DFT results

## Mo5Ni2 in No. 12, P = 3 GPa
DFT (PBEsol) results
average volume per atom: 13.9 Å³/atom

## HfTa4W5 in No. 123, [100], [001] shear strain component = +1.2%
r2SCAN meta-GGA results
mean NN distance: 2.787 angstrom
shortest W nearest-neighbour distance: 2.763 angstrom
largest W–ligand distance in the first coordination shell: 3.507 angstrom